When Sc-site Nb (Nb$_{Sc}$) in Sc$_2$O$_3$ glass (site-averaged) is calculated with r²SCAN (remark: the same calculation in HSE06 failed its lab check; a learned potential made the glass), the transition level ε(+/2+) measured from the VBM is 2.91 eV, the transition level ε(0/+) measured from the VBM is 3.43 eV and the transition level ε(-/0) measured from the VBM is 3.82 eV.